{"formula": "Pt7Pd", "sg": "Fm-3m", "case": "+2.25% biaxial strain in the (001) plane, other dimensions held", "xc": "GFN1-xTB (tight binding)", "energy relative to the unstrained cell [meV/atom]": 20.93, "mean in-plane stress, positive in tension [GPa]": 7.542}
{"formula": "LaIrPd", "sg": "Imma", "case": "+4.5% biaxial strain in the (001) plane, other dimensions held", "xc": "CHGNet 0.3.0 (machine-learned potential)", "energy relative to the unstrained cell [meV/atom]": 63.94, "mean in-plane stress, positive in tension [GPa]": 10.06}
{"formula": "Si2N2O", "sg": "Cmc21", "case": "+3.6% shear strain between [100] and [010]", "xc": "SevenNet-0 (machine-learned potential)", "energy relative to the unstrained cell [meV/atom]": 3.568, "shear stress [GPa]": 2.608}
{"formula": "VReFe4", "sg": "F-43m", "case": "+1% biaxial strain in the (001) plane", "xc": "LDA", "energy relative to the unstrained cell [meV/atom]": 3.495, "mean in-plane stress, positive in tension [GPa]": 5.011}
{"formula": "Ga3AlTeSe3", "sg": "P3m1", "case": "+1% biaxial strain in the (0001) plane", "xc": "rev-vdW-DF2", "energy relative to the unstrained cell [meV/atom]": 1.462, "mean in-plane stress, positive in tension [GPa]": 0.942}
{"formula": "PbGe7SeTe7", "sg": "Cm", "case": "-3% uniaxial strain along [100]", "xc": "SevenNet-0 (machine-learned potential)", "energy relative to the unstrained cell [meV/atom]": 0.585, "uniaxial stress, positive in tension [GPa]": 0.234}
{"formula": "Mn2Co4AlGe", "sg": "P4/mmm", "case": "+3% uniaxial strain along [001], other dimensions held", "xc": "PET-OMat-S (machine-learned potential)", "energy relative to the unstrained cell [meV/atom]": 9.158, "uniaxial stress, positive in tension [GPa]": 8.010}
{"formula": "Cd2Hg2Te3S", "sg": "P1", "case": "-1% uniaxial strain along [001]", "xc": "Stillinger-Weber (force field)", "energy relative to the unstrained cell [meV/atom]": 0.397, "uniaxial stress, positive in tension [GPa]": -0.402}